First-principles data

CoScW (Imma) | PBEsol | density of states within about 0.2 eV of the Fermi level 0.680 states/eV per atom
CN2Nb3W (Imm2) | revTPSS | density of states within about 0.2 eV of the Fermi level 0.362 states/eV per atom
Nb3Ga4 (Immm) | PBEsol | density of states within about 0.2 eV of the Fermi level 0.439 states/eV per atom
As2Cs4CuHg (C2/m) | HSE06 | density of states within about 0.2 eV of the Fermi level 0.467 states/eV per atom
BaCu2O3 (Cmmm) | BLYP | density of states within about 0.2 eV of the Fermi level 0.294 states/eV per atom
Ag4Cu4Ir (I4/mmm) | optB88-vdW | density of states within about 0.2 eV of the Fermi level 0.395 states/eV per atom
HfS3SeTi (Pm) | rev-vdW-DF2 | density of states within about 0.2 eV of the Fermi level 0.091 states/eV per atom
CdInLi2 (F-43m) | LDA | density of states within about 0.2 eV of the Fermi level 0.259 states/eV per atom | mean Fermi velocity 10.87 10⁵ m/s
Hf3Fe4Al (R-3m) | r2SCAN | density of states within about 0.2 eV of the Fermi level 0.645 states/eV per atom
F6NbSr (Fm-3m), -1.2% uniaxial strain along [110] | r2SCAN | density of states within about 0.2 eV of the Fermi level 1.817 states/eV per atom | energy relative to the unstrained cell 0.190 meV/atom | uniaxial stress, positive in tension -0.196 GPa
IrCuN4 (Cmmm) | PBEsol+SOC | density of states within about 0.2 eV of the Fermi level 0.674 states/eV per atom
Ge2MoNi2Pd (P4mm) | rMS-RPBEl | density of states within about 0.2 eV of the Fermi level 0.826 states/eV per atom
C4Ta3Zr (C2/m), +1.6% uniaxial strain along [100], other dimensions held | PBEsol | density of states within about 0.2 eV of the Fermi level 0.298 states/eV per atom | energy relative to the unstrained cell 4.853 meV/atom | uniaxial stress, positive in tension 8.653 GPa
AsC2InV4 (P-6m2) | PBEsol | density of states within about 0.2 eV of the Fermi level 0.619 states/eV per atom | shear modulus (Hill average) 119.5 GPa | Young's modulus (Hill average) 296.2 GPa | elastic constant C11 331.5 GPa | elastic constant C12 99.00 GPa | elastic constant C13 131.1 GPa
AlSb2Ti5Zr (Amm2) | r2SCAN | density of states within about 0.2 eV of the Fermi level 0.436 states/eV per atom
CuIn2Ni2 (P-3m1), -3% biaxial strain in the (0001) plane | MGGAC | density of states within about 0.2 eV of the Fermi level 0.546 states/eV per atom